Simulation summary

Calculations on Ge1 O1 (space group P2₁3) with PET-OMat-S (machine-learned potential) yield a volume of 15 Å³ per atom.

Calculations on Bi2 Cd1 Sr2 (space group Cmc2₁) with HSE06 hybrid DFT yield a computed band gap of 0.5 eV.

Calculations on Cl6 Cs1 La1 Na2 (space group R3) with r2SCAN meta-GGA yield a density of 2.865 g/cm³, a mean distance to the nearest neighbour of 2.839 Å, a lattice constant a of 7.340 Å, a lattice constant c of 19.77 Å and a mean distance from the La site to its 6 nearest neighbours of 2.812 Å.

With r2SCAN meta-GGA, we obtain for Ba3 Si5 (space group P6̄2m) (fixed Sr₃Si₅ cell) (remark: doubtful) a resistivity at 300 K of 133 μΩ cm.

Calculations on Bi3 Cl1 O4 (space group P4/mmm) (fixed Bi₃O₄Br cell) with DFT (PBEsol) yield a lowest optical phonon at the zone centre (negative if imaginary) of 50.70 cm⁻¹, a mean electronic relative permittivity of 6.296, a long-wavelength refractive index (mean over directions) of 2.509 and a birefringence (extraordinary less ordinary index) of -0.180.

Calculations on Br2 Cl4 Mo1 Rb2 (space group I4/mmm) with DFT (PBEsol) yield a lowest optical phonon at the zone centre (negative if imaginary) of 25.58 cm⁻¹.

Calculations on C5 Ta6 (space group C2/m) with DFT (PBEsol) (remark: without LO-TO splitting) yield a highest zone-center phonon frequency of 732 cm⁻¹.

Calculations on Ca3Cd2Cu2As4 (space group P-3m1) (-0.75% biaxial strain in the (11-20) plane) with DFT (PBEsol) yield a lowest optical phonon at the zone centre (negative if imaginary) of 49.49 cm⁻¹.

With vdW-DF-cx, we obtain for Ca2La4Co3Ni (space group Cm) (remark: doubtful: it includes the strain energy of another functional's geometry) a formation energy of 0.0 eV per atom.

Calculations on K3SH (space group Pm-3m) with DFT (PBEsol) yield a bulk modulus of 19 GPa.

Calculations on Co1 Fe2 (space group P3̄m1) with PBEsol+DMFT yield a largest lasting moment of a d shell in the paramagnet of 2.277 μB and a largest instantaneous moment of a d shell of 2.597 μB.

With LDA+U, we obtain for RbNa2CuO2 (space group Pnnm) a volume of 17 Å³ per atom.

Calculations on F1 O3 Se1 Y1 (space group P2₁/m) (-1.5% uniaxial strain parallel to [100]) with r2SCAN meta-GGA yield a static dielectric constant of 8.

Calculations on Au2 Si5 Sr2 Zn1 (space group Amm2) (-0.5% uniaxial strain parallel to [100]) with MACE-MPA-0 (machine-learned potential) yield an energy relative to the unstrained cell of 0.087 meV/atom and a uniaxial stress, positive in tension of -0.274 GPa.

Calculations on HfZr3P2 (space group I4mm) (on the lattice of HfTi3P2) with WC yield a density of states within about 0.2 eV of the Fermi level of 0.464 states/eV per atom.

Calculations on Cs1 K1 O4 Os1 (space group I4̄) with SCAN+rVV10 (remark: doubtful: it includes the strain energy of another functional's geometry) yield a formation energy of -1.5 eV per atom.